Computed values

Cr3C (space group Pnma), (010) surface, 16.5 Å film by PBEsol -> γ_surf 3.77 J m⁻²